{"compound": "surface-hydroxylated m-HfO2(001) (7.6 OH_br/nm²)", "system": "C atom (in C3H8HfN; bonded to 2 H, N and C) of the adsorbed product of the step O-H* + (O)2Hf(NEtMe)2* → (O)3Hf(NEtMe)* + HNEtMe (earlier: Hf(NEtMe)4 binds at O-H and loses NEtMe as HNEtMe, then the grafted group loses NEtMe as HNEtMe to another O-H), coverage 0.95 per nm²", "method": "r²SCAN ΔSCF on r²SCAN+rVV10 geometries", "remark": "not checked against measurements; the product may have lower forms", "shift in C 1s core binding energy relative to carbon attached to 2 H, N and another C in Hf(NMeEt)4 gas [eV]": -0.02, "initial-state part of the C 1s binding-energy shift relative to C bonded to 2 H, N and C in gaseous Hf(NEtMe)4 [eV]": 0.68, "final-state (screening) contribution to the C 1s core-level shift relative to C bonded to 2 H, N and C in gaseous Hf(NEtMe)4 [eV]": -0.70}